crystal & symmetry & functional & formation energy [eV atom⁻¹] \\
\hline
MnNiTeO6 & P312, no. 149 & r2SCAN+U & -1.3 \\
NaFe2Pt3 & P6/mmm & r2SCAN & -0.2 \\